HISS + transition-state theory with r2SCAN prefactors run on (N2)_i in a-InZnO (In:Zn = 2:1), void-adjacent site average (remark: a learned potential made the glass; not checked against measurements; a lower hop is often missed; one hop doesn't show how mobile it is) finished: log10 of the lowest-energy-barrier N2 hop rate per second at 100 °C (charge 0) = -4.5, log10 of the lowest-energy-barrier N2 hop rate per second at 250 °C (charge 0) = 0.3, log10 of the lowest-energy-barrier N2 hop rate per second at 400 °C (charge 0) = 3.0
HSE06 + transition-state theory with r2SCAN prefactors run on Cl on O's site in amorphous Ga-Zn oxide (Ga:Zn = 5:1), mean over sites (remark: a learned potential made the glass; not checked against measurements; a lower hop is often missed; one hop doesn't show how mobile it is) finished: log10 ν for the lowest-barrier Cl move to another site, ν in s⁻¹, q = +1, at 100 °C = -9.3, log10 ν for the lowest-barrier Cl move to another site, ν in s⁻¹, q = +1, at 250 °C = -2.9, log10 ν for the lowest-barrier Cl move to another site, ν in s⁻¹, q = +1, at 400 °C = 0.6
HSE06 + transition-state theory with r2SCAN prefactors run on oxygen vacancy in amorphous mixed In–Ga oxide, metal ratio In:Ga = 1:5, mean of the values at the individual sites (remark: a learned potential made the glass; not checked against measurements; leaves out hops that are too fast for the theory, which lowers the mean) finished: log10(k/s⁻¹) for the lowest-barrier vacancy jump at 100 °C, q = +2 = 2.3, log10(k/s⁻¹) for the lowest-barrier vacancy jump at 250 °C, q = +2 = 5.3, log10(k/s⁻¹) for the lowest-barrier vacancy jump at 400 °C, q = +2 = 7.0
HISS + transition-state theory with r2SCAN prefactors run on H interstitial in amorphous In-Hf-O (In:Hf = 5:1), mean of the values at the individual sites (remark: a learned potential made the glass; not checked against measurements; in r2SCAN it would probably ionise first at some sites) finished: log10 rate constant (s⁻¹) at 100 °C for M–H → M′–H transfer over the lowest barrier, q = -1 = 0.7, log10 rate constant (s⁻¹) at 250 °C for M–H → M′–H transfer over the lowest barrier, q = -1 = 4.3, log10 rate constant (s⁻¹) at 400 °C for M–H → M′–H transfer over the lowest barrier, q = -1 = 6.3
HSE06 (relaxed in HSE06) + transition-state theory with r2SCAN prefactors run on V_OH defect (one H inside an O vacancy) in amorphous In2O3, mean of the values at the individual sites (remark: a learned potential made the glass; not checked against measurements; in r2SCAN it would probably ionise first at some sites) finished: log10 rate constant (s⁻¹) at 400 °C for M–H → M′–H transfer over the lowest barrier, q = +1 = 0.3
HSE06 (relaxed in HSE06) + transition-state theory with r2SCAN prefactors run on V_O filled by two H in amorphous In-Ga-Zn-O, In:Ga:Zn = 3:1:2, mean of the values at the individual sites (remark: a learned potential made the glass; not checked against measurements; in r2SCAN it would probably ionise first at some sites; a larger cell would probably lower r2SCAN's barrier at some sites) finished: log10 of the per-second rate, lowest barrier, for 2 M–H → M–H + hydroxyl at charge 0 and 100 °C = -2.0, log10 of the per-second rate, lowest barrier, for 2 M–H → M–H + hydroxyl at charge 0 and 250 °C = 2.2
r2SCAN + transition-state theory run on an O vacancy holding one H in amorphous In-Ga oxide (In:Ga = 1:1), mean over sites (remark: a learned potential made the glass; not checked against measurements; in r2SCAN it would probably ionise first at some sites; leaves out hops that are too fast for the theory, which lowers the mean) finished: log10 rate constant (s⁻¹) at 400 °C for M–H → M′–H transfer over the lowest barrier, q = +1 = 1.7
HSE06 (relaxed in HSE06) + transition-state theory with r2SCAN prefactors run on O interstitial in amorphous In-Ga-O (In:Ga = 2:1), mean of the values at the individual sites (remark: a learned potential made the glass; not checked against measurements; it may sooner change its charge at most sites; a lower hop is often missed) finished: lg of the lowest-barrier O-O bond exchange rate to another O pair in s⁻¹, charge 0, at 100 °C = -5.3, lg of the lowest-barrier O-O bond exchange rate to another O pair in s⁻¹, charge 0, at 250 °C = 0.0, lg of the lowest-barrier O-O bond exchange rate to another O pair in s⁻¹, charge 0, at 400 °C = 2.9
HISS + transition-state theory with r2SCAN prefactors run on H interstitial in amorphous In-Ga-Sn-O (In:Ga:Sn = 1:1:1), mean of the values at the individual sites (remark: a learned potential made the glass; not checked against measurements) finished: log10(rate/s⁻¹) at T = 100 °C, Grotthuss-type proton hop from O to O with the lowest barrier, charge +1 = 1.6, log10(rate/s⁻¹) at T = 250 °C, Grotthuss-type proton hop from O to O with the lowest barrier, charge +1 = 4.9, log10(rate/s⁻¹) at T = 400 °C, Grotthuss-type proton hop from O to O with the lowest barrier, charge +1 = 6.7